HSE06 on r2SCAN geometries predicts that an In atom (neighbours O at 2.07, 2.15, 2.23, 2.24, 2.25 and 2.34 Å; nearest metal Ga at 3.09 Å; 4.01 Å from the defect) at an O vacancy (charge +1; the missing O was bonded to 2 In and 1 Zn; nearest metals In at 2.1 Å, In at 2.1 Å, Zn at 2.7 Å, Zn at 3.6 Å and Zn at 3.7 Å) in low-density amorphous structure of InGaZnO$_{4}$ at 5.53 grams per cubic centimetre (remark: a learned potential made the glass; it may ionize in a larger cell; this form is never the stable one in HSE06) has a s contribution to the local spin moment in the PAW sphere of 0.002 electrons, a p-orbital spin population in the atom's PAW sphere of -0.001 electrons and a n$_{d}$↑ − n$_{d}$↓ in the atom's PAW sphere of 0.000 electrons.

HSE06-D3(BJ)//r2SCAN+rVV10 gives the reaction [C2H5O]* + MoO2Cl2 → Cl* + [C2H5O]MoO2Cl at a full inhibitor layer of ethanol (bound by EtOH + OH* → C2H5O* + H2O; 5.9 per nm²) on a-HfO$_{2}$ (6.7 OH/nm²) (A = 1.19 nm² per cell) (remark: not checked against measurements; in the adsorbed product the ligand only bridges to the surface; one patch of a glass that a learned potential made) a ΔE, separated reactants → adsorbed products of -0.49 eV.

hybrid DFT (HSE06) gives a vacancy of Si next to interstitial H in alpha-quartz SiO2 in P3221 (charge +1, spin 1, about C1 symmetry, nucleus: O with 1 O at 1.21 Å, part of the defect, 1.21 Å from the atom with the most spin) a p-orbital spin population in the atom's PAW sphere of 0.787 electrons.

optB88-vdW on rev-vdW-DF2 geometries gives an ordered monolayer of the alkyne C14H26 (R-C≡CH → RCC* + ½ H2, R = dodecyl) on unmodified molybdenum (110) (coverage 3.58 molecules nm⁻², 1 per surface cell) (remark: not checked against measurements) a monolayer formation energy per molecule from the uncoated substrate and the vapor (negative values favorable) of -4.60 eV.

HSE06 on r2SCAN geometries gives Cd_Ga at the (10$\bar{1}$0) IDB* inversion domain boundary in gallium nitride in P6$_{3}$mc, No. 186 (q = -1) (remark: not checked against measurements) a ΔE$_{seg}$ (site adjacent to the fault plane, nearest position, negative = segregation favored) of -0.051 eV.

optB88-vdW//r2SCAN+rVV10 gives the reaction [C5H7O2]* + Hf(MeCp)2Me(OMe) → Me* + [C5H7O2]Hf(MeCp)2(OMe) (Hf(MeCp)2Me(OMe) = methoxo(methyl)bis(methylcyclopentadienyl)hafnium) at a full inhibitor layer of acetylacetone (enol) (bound by Hacac + NH2* → C5H7O2* + NH3; 3.4 per nm²), less one molecule per cell, on a-Si$_{3}$N$_{4}$ with 4.3 NH$_{2}$/nm² and 4.3 NH/nm² (A = 1.16 nm² per cell) (remark: not checked against measurements; its edge-sharing tetrahedra may be unusually reactive; one patch of a glass that a learned potential made; the slab has a lower form) a ΔE, separated reactants → adsorbed products of -1.91 eV and an energy of the separated products relative to the separated reactants of -0.56 eV.

r2SCAN+rVV10 gives a C atom (in CH3Ga; bonded to 3 H and Ga) of reacted GaMe3 (split into CH3Ga (on Al and N) and 2 × CH3 (on Al)) on clean AlN(10$\bar{1}$0) slab (surface coverage 1.08 nm⁻²) (remark: other products may be lower) a d_C-H of 1.09 Å, a d_C-Ga of 1.93 Å and a height relative to the topmost heavy atom of the surface before adsorption of 3.2 Å.

PBE0-D3(BJ)//ωB97X-D3(BJ) predicts that the gas-phase dissociative electron attachment e⁻ + WCp(CO)(NO) → WCp(CO) + NO⁻ (remark: not checked against measurements; the double hybrid and the other functionals disagree; a ground state's spin is unsure) has a minimum energy thermochemically required for the reaction at 0 K of 3.74 eV.

rev-vdW-DF2//r2SCAN+rVV10 predicts that the reaction 1/2 Cl2(g) → Cl(surface) on Cl/Cu(110) with 2.8 Cl atoms nm⁻² adsorbed on the originally clean surface (surface area of 0.72 nm² per cell) (remark: r2SCAN+rVV10 missed its lab check) has an average reaction energy from zero to this coverage of -2.20 eV and a mean differential reaction energy over the coverage step from 1.4 per nm² to this coverage of -2.21 eV.

RPBE//rev-vdW-DF2 predicts that atomic H adsorbed on Ru(0001) precovered with 2.5 chd per nm² (1.59 nm² cell, chd: 1,3-cyclohexadiene) (remark: the same calculation in rev-vdW-DF2 missed its lab check on clean surfaces) has a ΔE$_{f}$ (vs. H$_{2}$(g)) of -0.32 eV.

optB88-vdW//r2SCAN+rVV10 gives MoOCl4 adsorbed on a full inhibitor layer of bis(dimethylamino)dimethylsilane (bound by SiMe2(NMe2)2 + H* → SiC4H12N* + C2H7N; 1.8 per nm²), less one molecule per cell, on a-Al$_{2}$O$_{3}$ (7.2 OH/nm²) (A = 1.11 nm² per cell) (remark: not checked against measurements; one patch of a glass that a learned potential made; the slab has a lower form) an energy of molecular adsorption, with negative values meaning bound of -1.03 eV.

r2SCAN on r2SCAN+rVV10 geometries predicts that a surface Si atom (bonded to 3 Si, and to O of the adsorbate; 0.5 Å below the adsorbate-free surface's top heavy atom) beside intact adsorbed H2O on bare Si(100), with buckled dimers (p(2×2)) (coverage 0.85 per nm²) has a ground-state q$_{Bader}$(Si) of 0.11 e and a final-state Bader charge of Si, including the core-hole charge of -0.64 e.